r2SCAN+rVV10 run on PtOF2 (P21212, No. 18) finished: energy of formation = -1.10 eV per atom